DFT results

Calculations on the (010) face of MgCdSSe [Pmc21] (film thickness 7.2 Å) with r²SCAN yield a calculated E_g (direct) of 2.460 eV.

Calculations on the (100) face of barium iodide BaI4 [P-1] (film thickness 23.0 Å) with r²SCAN yield a calculated E_g (direct) of 1.806 eV.